Simulation summary

| Crystal | Case | Method | Remark | Result |
|---|---|---|---|---|
| gaseous Se(OH)2 | name: dihydroxoselenium | ωB97M-V//ωB97X-D3(BJ) | not checked against measurements; spin-contaminated | first VDE of the corresponding monoanion 2.70 eV |
| gaseous B(OH2) | name: aquaboron | r²SCAN-D4//ωB97X-D3(BJ) | not checked against measurements | vertical electron detachment energy of the weakly bound anionic fragment complex 2.44 eV |
| gaseous VS2 | name: vanadium disulfide | B2GP-PLYP-D3(BJ)//ωB97X-D3(BJ) | not checked against measurements; spin-contaminated; not a one-electron transition, so may not be a spectrum's first strong band | first VDE of the corresponding monoanion 3.13 eV |
| gaseous Ru(CO)(CNMe) | name: carbonyl(methyl isocyanide)ruthenium | PBE0-D3(BJ)//ωB97X-D3(BJ) | not checked against measurements; lacks the spin-orbit correction | first VDE of the corresponding monoanion 1.55 eV |
| gaseous Co(C2Me2)(CO)(NO) | name: (2-butyne)(carbonyl)(nitrosyl)cobalt | ωB97M-V//ωB97X-D3(BJ) | not checked against measurements; spin-contaminated; not a one-electron transition, so may not be a spectrum's first strong band | first VDE of the corresponding monoanion 1.37 eV |
| gaseous InMe(NH3) | name: ammine(methyl)indium | ωB97M-V//ωB97X-D3(BJ) | not checked against measurements; the ion is at best metastable | vertical electron detachment energy of the weakly bound anionic fragment complex 0.22 eV |
| gaseous MoCl2(NMe2) | name: dichloro(dimethylamido)molybdenum | CCSD(T)//ωB97X-D3(BJ) | not checked against measurements; spin-contaminated | first VDE of the corresponding monoanion 2.16 eV |
| gaseous RuMeCl | name: chloro(methyl)ruthenium | PBE0-D3(BJ)//ωB97X-D3(BJ) | not checked against measurements | first VDE of the corresponding monoanion 1.98 eV |
| gaseous BCl(NH3) | name: amminechloroboron | B2GP-PLYP-D3(BJ)//ωB97X-D3(BJ) | not checked against measurements; the ion is at best metastable | vertical electron detachment energy of the weakly bound anionic fragment complex 1.74 eV |
| gaseous Hf(SiH3)(OMe)3 | name: trimethoxo(silyl)hafnium | ωB97M-V//ωB97X-D3(BJ) | not checked against measurements; the ion is at best metastable | first VDE of the corresponding monoanion 0.91 eV |
| gaseous HfCl(OEt) | name: chloro(ethoxo)hafnium | ωB97M-V//ωB97X-D3(BJ) | not checked against measurements | first VDE of the corresponding monoanion 0.80 eV |
| gaseous OsS2 | name: osmium disulfide | CCSD(T)//ωB97X-D3(BJ) | not checked against measurements; not a one-electron transition, so may not be a spectrum's first strong band | first VDE of the corresponding monoanion 3.14 eV |